At the r2SCAN level, LiMgFeO3 (Imm2) shows a V/N of 9 A^3/atom.